Calculated properties

PBEsol ΔSCF on r2SCAN+rVV10 geometries predicts that an F atom (bonded to 2 Hf of the surface) of reacted F2 (split into 2 × F (on Hf)) on F-terminated monoclinic HfO2(001) (7.6 bridging F/nm²) (surface concentration Γ = 0.95 nm⁻²) (remark: its lab check passed, but had no case like this; one of several forms of this termination; the surface is metastable, as it has a lower form; other products may be lower) has a F 1s core ionization energy (relative to the vacuum level of the surface with no adsorbate, calibrated using one experimental peak) of 691.07 eV.
r2SCAN ΔSCF on HSE06 geometries predicts that an added F atom (bonded to 3 Al at 1.92 to 2.08 Å; 1.3 Å into the amorphous Al2O3 from the interface) at W on Ga's site with added F (charge +2; at the interface) in a stack of amorphous Al2O3 on amorphous InGaZnO4 (remark: atoms' shifts narrowly missed their lab check; one small model of the interface; includes a wider rearrangement of the stack; atoms move off their sites) has a core-level F 1s binding energy (on a scale that puts the mean O 1s line of the amorphous Al2O3 at 531 eV, calibrated to one measured line of each element) of 686.72 eV.
r2SCAN ΔSCF on r2SCAN+rVV10 geometries predicts that an F atom (bonded to B, and to Mg of the surface; one of 2 alike) of intact adsorbed BF3 on bare (100) face of MgO (surface concentration Γ = 0.71 nm⁻²) (remark: its lab check passed, but had no case like this) has a F 1s core ionization energy (relative to the vacuum level of the surface with no adsorbate, calibrated using one experimental peak) of 691.01 eV.
HSE06 ΔSCF on r2SCAN+rVV10 geometries gives an F atom (bonded to Ga and In of the surface) of reacted ClF3 (split into Cl (on As and In), F (on Ga), F (on In) and F (on Ga and In)) on bare In0.5Ga0.5As(110) (coverage 0.69 per nm²) (remark: its lab check passed, but had no case like this; the alloy is an ordered stand-in; other products may be lower) a F 1s core ionization energy (relative to the vacuum level of the surface with no adsorbate, calibrated using one experimental peak) of 688.82 eV.
r2SCAN ΔSCF on r2SCAN+rVV10 geometries gives an F atom (in a molecule with no bond to the surface; bonded to C; one of 3 alike) of intact adsorbed CF3COOH on Si(100)-(2×1):H,OH with one of each on every dimer and all OH along the same edge of the row (surface concentration Γ = 0.85 nm⁻²) (remark: the surface is metastable, as it has a lower form; at best metastable, as a reacted form is lower) a F 1s core ionization energy (relative to the vacuum level of the surface with no adsorbate, calibrated using one experimental peak) of 693.15 eV.